Calculated properties

r2SCAN+rVV10 gives rhombohedral GeSi3 (R3m, rhombohedral) a volume of 21 Å³/atom. DFT (PBEsol) gives a neutral Cs vacancy defect (Vac_Cs) in trigonal Cs2LiGaF6 (P-3m1, trigonal) (30-site supercell) a mean outward shift of the defect site's first shell of neighbours of 0.056 Å and a largest shift of a host atom of 0.113 Å. DFT (r2SCAN) predicts that cubic Si3As4 (P-43m, cubic) has a shear modulus (Hill average) of 46.11 GPa, a Young's modulus (Hill average) of 112.2 GPa, an elastic constant C11 of 111.2 GPa, an elastic constant C12 of 43.46 GPa, an elastic constant C44 of 56.68 GPa and a Poisson's ratio (Hill average) of 0.217. DFT (PBEsol) predicts that the (11-20) surface plane of hexagonal AlNb2 (P6_3/mmc, hexagonal) (film thickness 7.0 Å) has a density of states within about 0.2 eV of the Fermi level of 0.941 states/eV per atom. hybrid DFT (HSE06) gives a film with its surfaces parallel to the (010) planes of Cd2SnO4 (~10 Å thick) an electron affinity of 4.8 eV. DFT (PBEsol) predicts that a neutral interstitial H atom (H_i) in trigonal GeSi3C3Sn (P3m1, trigonal) (32-site supercell) has a density of states within about 0.4 eV of the Fermi level of 0.095 states/eV per atom. rVV10 gives the (010) surface plane of orthorhombic GeSiC (Imm2, orthorhombic) (film thickness 6.8 Å) a density of states within about 0.2 eV of the Fermi level of 0.160 states/eV per atom. DFT (LDA) predicts that Ga substituting for Sn (Ga_Sn) in orthorhombic SnSi3CGe3 (Pmm2, orthorhombic) (substituted fraction x = 1/4) (remark: doubtful: it includes the strain energy of another functional's geometry) has a substitution energy of -0.8 eV.